Formula, Symmetry, Case, Functional, Result, expt.
Te8S, C2, "temperature: 300, bands: hse06, carriers: electrons, doping: 19", r2SCAN's bands fitted to HSE06's (with spin-orbit coupling), Eg of the adopted band structure in HSE06 with spin-orbit interaction 0.67 eV, -
Ti2O3, "C2/m, #12", -, r²SCAN, volumetric mass density 4.54 g/cm³; cohesive energy per atom 6.69 eV per atom; density of states at the Fermi level 0.341 per eV per atom, "Ti2O3 (R-3c): cohesive energy = 6.7 eV per atom (heat of atomization of crystalline solid); Ti2O3 (corundum type, R-3c): density = 4486 kg/m³"
Ca2Al3O6, I-43m, -, r²SCAN, heat of formation -3.16 eV per atom, -
TaW3(010) surface, "Immm, #71", -, r²SCAN, work function 4.78 eV, -